monoclinic Co2NiCaO6 (space group C2/m, monoclinic)
functional: r2SCAN+rVV10
bulk modulus: 135 GPa

monoclinic Ga6Rh (space group C2/c, monoclinic)
functional: r²SCAN
bulk modulus: 91 GPa

orthorhombic Al2SiO5 (space group Cmc21, orthorhombic)
functional: r²SCAN
bulk modulus: 93 GPa
measured: Al2SiO5 (sillimanite, Pnma): bulk modulus 164 GPa (with K' = 5.0)

TiWO5 (space group P4/n)
functional: r2SCAN+U
bulk modulus: 37 GPa